Simulation summary

Within r²SCAN with spin–orbit coupling, electrons in RbBe2F5 in C2 is found to have a Seebeck coefficient at 300 K (doping 1e+18 per cm³) of -425 μV/K, a Seebeck coefficient at 300 K (doping 1e+19 per cm³) of -232 μV/K and a Seebeck coefficient at 300 K (doping 1e+20 per cm³) of -79 μV/K.

Within r²SCAN with spin–orbit coupling, electron carriers in orthorhombic ordered Cd<sub>0.5</sub>Zn<sub>0.5</sub>S in Pna2<sub>1</sub> is found to have a highest power factor over relaxation time (300 K) of 1.7 ×10¹⁰ W/(m K² s), a highest power factor over relaxation time (600 K) of 4.7 ×10¹⁰ W/(m K² s) and a highest power factor over relaxation time (900 K) of 8.4 ×10¹⁰ W/(m K² s).

scheelite strontium tungstate was studied in HSE06, where its electronic permittivity equals 3.23, its refractive index equals 1.80, its birefringence equals 0.008, its reflectance below the gap equals 0.081 and its electronic polarisability equals 8.96 Å³ per formula unit. Experiment gives it a refractive index of 1.8807 (scheelite, single crystal, at 632.8 nm, along c, minimum deviation prism).

triclinic InV<sub>2</sub>O<sub>6</sub> in P-1 was studied in r²SCAN+U, where its vibrational free energy (50 K) equals 72 meV/atom, its vibrational free energy (100 K) equals 71 meV/atom, its vibrational free energy (200 K) equals 63 meV/atom, its vibrational free energy (298 K) equals 48 meV/atom, its vibrational free energy (600 K) equals -33 meV/atom and its vibrational free energy (1000 K) equals -194 meV/atom.

Within r²SCAN with spin–orbit coupling, electron carriers in tetragonal AgCuHgGeS<sub>4</sub> in I-4 (remark: The undoped crystal's own electrons and holes change the coefficient by 10 μV/K or more up to 10¹⁸ per cm³ at 600 K and up to 10¹⁹ at 900 K, and the second set's often at heavier doping and lower temperature too. Those values hang on the gap, and on giving electrons and holes the same relaxation time. r2SCAN usually makes a gap too narrow. HSE06 gives these bands a gap of 1.03 eV) is found to have a highest power factor over relaxation time (300 K) of 1.0 ×10¹⁰ W/(m K² s), a highest power factor over relaxation time (600 K) of 4.8 ×10¹⁰ W/(m K² s) and a highest power factor over relaxation time (900 K) of 13 ×10¹⁰ W/(m K² s).

Within HSE06 with spin–orbit coupling, electron carriers in monoclinic LiTlHPO<sub>3</sub> in C2 is found to have a highest power factor over relaxation time (300 K) of 13 ×10¹⁰ W/(m K² s), a highest power factor over relaxation time (600 K) of 21 ×10¹⁰ W/(m K² s) and a highest power factor over relaxation time (900 K) of 22 ×10¹⁰ W/(m K² s).

Within r²SCAN with spin–orbit coupling, free holes in monoclinic Zn<sub>2</sub>TiF<sub>8</sub> in C2/m is found to have a highest power factor over relaxation time (300 K) of 23 ×10¹⁰ W/(m K² s), a highest power factor over relaxation time (600 K) of 38 ×10¹⁰ W/(m K² s) and a highest power factor over relaxation time (900 K) of 44 ×10¹⁰ W/(m K² s).

tetragonal dihafnium silicide in I4/mcm was studied in r2SCAN, where its thermal expansion at 300 K (a) equals 5.3 ppm/K, its thermal expansion at 300 K (b) equals 5.3 ppm/K and its thermal expansion at 300 K (c) equals 10.1 ppm/K.

Within r²SCAN+rVV10, monoclinic KPrSiS<sub>4</sub> in P2<sub>1</sub> is found to have a rms displacement at 298 K (K, a) of 0.173 Å, a rms displacement at 298 K (K, b) of 0.171 Å, a rms displacement at 298 K (K, c) of 0.127 Å, a rms displacement at 298 K (Pr, a) of 0.100 Å, a rms displacement at 298 K (Pr, b) of 0.116 Å and a rms displacement at 298 K (Pr, c) of 0.108 Å.

Within r²SCAN+rVV10, monoclinic ordered Sn<sub>0.5</sub>Ge<sub>0.5</sub>Te in Pm is found to have a mean phonon frequency (Sn) of 85 cm-1, a mean phonon frequency (Ge) of 106 cm-1 and a mean phonon frequency (Te) of 89 cm-1.

Within r2SCAN, ScGaS3 in Pnma is found to have an electron Frohlich coupling of 1.94, an electron polaron binding of 87 meV and a mean longitudinal polar phonon of 44 meV.

tetragonal BeCdSi<sub>2</sub>P<sub>4</sub> in I-4 was studied in r2SCAN, where its highest phonon frequency equals 544 cm-1, its highest longitudinal phonon frequency at gamma equals 544 cm-1, its mean phonon frequency equals 314 cm-1, its Debye temperature of the mean phonon frequency equals 603 K, its widest phonon gap equals 29 cm-1 and its zero point energy equals 58.5 meV/atom.